## Ag26Ge in Fm-3m
OFR2 results
density of states within about 0.4 eV of the Fermi level: 0.277 states/eV per atom

## CuAl2-type dichromium boride, cobalt dopant on a chromium site (Co_Cr), 1 in 16
v2-sregTM results
density of states within about 0.4 eV of the Fermi level: 0.778 states/eV per atom

## epsilon-FeSi-type nickel monosilicide, zinc dopant on a silicon site (Zn_Si), 1 in 16
r2SCAN results
remark: doubtful: the average over energy may be far from the value at the Fermi level itself, and can even change the other way
density of states within about 0.4 eV of the Fermi level: 0.293 states/eV per atom

## HfSc2N3 in P-3m1, no. 164, neutral carbon at an interstitial site (C_i), 24-atom cell
BLYP results
density of states within about 0.4 eV of the Fermi level: 0.195 states/eV per atom

## CsCl-type PbLi, nickel dopant on a lithium site (Ni_Li), 6.25% Ni
vdW-DF-cx results
density of states within about 0.4 eV of the Fermi level: 0.382 states/eV per atom

## CoRuMoSi3 in R3m, no. 160
r2SCAN results
density of states within about 0.4 eV of the Fermi level: 0.334 states/eV per atom

## BaAuIn2Ge in I4mm, Cd substituting for In, 1 in 10
mBEEF results
density of states within about 0.4 eV of the Fermi level: 0.346 states/eV per atom

## Al8YCa3 in P3m1, no. 156, silicon dopant on an aluminum site (Si_Al) (site 3 of 4), 1 in 24
TASK results
density of states within about 0.4 eV of the Fermi level: 0.436 states/eV per atom

## Cr5Rh in P4/mmm, Co substituting for Cr (13-fold site), 1 in 20
r2SCAN results
remark: doubtful
density of states within about 0.4 eV of the Fermi level: 0.611 states/eV per atom
spin polarisation near the Fermi level: 64.56 %
net spin moment of the cell: 11.83 μB
largest spin moment on one atom: 2.790 μB

## W5V3 in Im-3m, no. 229, hafnium dopant on a vanadium site (Hf_V), 1 in 12
r²SCAN+SOC results
density of states within about 0.4 eV of the Fermi level: 0.663 states/eV per atom

## TaVAl6 in P4/mmm, Hf substituting for Ta, 1 in 4
SCAN results
density of states within about 0.4 eV of the Fermi level: 0.243 states/eV per atom

## Os2NpSi2 in I4/mmm, no. 139, copper dopant on an osmium site (Cu_Os), 1 in 10
LDA results
density of states within about 0.4 eV of the Fermi level: 1.684 states/eV per atom
spin polarisation near the Fermi level: 66.22 %
net spin moment of the cell: 17.06 μB
largest spin moment on one atom: 3.274 μB

## CoPt4Ni3Si4 in Pm, neutral Si vacancy (next to 2 Co, 4 Ni and 3 Pt), 24-atom cell
r2SCAN results
density of states within about 0.4 eV of the Fermi level: 0.577 states/eV per atom

## Ni4Sr2GeSi in P-3m1, no. 164, neutral vacancy on the nickel sublattice (V_Ni) (next to 3 Ge and 3 Ni), 32-atom cell
r2SCAN results
density of states within about 0.4 eV of the Fermi level: 0.560 states/eV per atom

## Si4CGe3 in Pmm2, no. 25
PBEsol+D3(BJ) results
density of states within about 0.4 eV of the Fermi level: 0.090 states/eV per atom

## GaCuPt2 in P4/mmm, no. 123, gold dopant on a platinum site (Au_Pt), 6.25% Au
r2SCAN results
density of states within about 0.4 eV of the Fermi level: 0.206 states/eV per atom

## SnInCu2 in Pmc21, no. 26
GAM results
remark: doubtful: it relaxed to a cell whose proportions differ from the given one's by over 8%
density of states within about 0.4 eV of the Fermi level: 0.354 states/eV per atom

## MgLa2CBi in P4/mmm, no. 123, neutral boron at an interstitial site (B_i), 40-atom cell
PBEsol results
density of states within about 0.4 eV of the Fermi level: 0.466 states/eV per atom

## Eu2Ti2O5 in P4/mmm
PBEsol results
density of states within about 0.4 eV of the Fermi level: 1.583 states/eV per atom
spin polarisation near the Fermi level: 81.78 %
largest spin moment on one atom: 6.753 μB

## Al4Ca5 in C2/m, no. 12
LDA results
density of states within about 0.4 eV of the Fermi level: 0.758 states/eV per atom

## CoV8 in I4/mmm, no. 139, neutral vacancy on the vanadium sublattice (v_V) (next to 1 Co and 13 V), 27-atom cell
r2SCAN results
density of states within about 0.4 eV of the Fermi level: 1.143 states/eV per atom

## Ba2FeNbO6 in P4/mmm, Ta substituting for Nb, 1 in 4
r2SCAN results
remark: not the ground state
density of states within about 0.4 eV of the Fermi level: 0.137 states/eV per atom
spin polarisation near the Fermi level: -55.38 %
net spin moment of the cell: 19.01 μB
largest spin moment on one atom: 3.929 μB

## Zn11PdLa in P-1, no. 2, mercury dopant on a zinc site (Hg_Zn) (next to 1 Pd and 9 Zn), 1 in 22
HSE06 results
density of states within about 0.4 eV of the Fermi level: 0.288 states/eV per atom

## niobium gallium carbide in R-3m, no. 166, lead dopant on a gallium site (Pb_Ga), 1 in 7
vdW-DF3-opt2 results
density of states within about 0.4 eV of the Fermi level: 0.498 states/eV per atom